The reaction P=O + HCl → P(Cl)-OH of one molecule with one P=O bond in BPSG dielectric containing three boron and two phosphorus atoms per 14 silicon atoms (represented by Si$_{28}$B$_6$P$_4$O$_{75}$) (at one 1.46 Å bond picked as typical, with the attacked P bonded to 4 O, and the double bond's O to 1 P, before the molecule comes) was studied in r2SCAN+rVV10 (remark: the glass is a bond-switching model), where its net Bader charge of the phosphorus atom under attack equals 3.76 e and its QTAIM charge of the double-bond oxygen atom equals -1.47 e.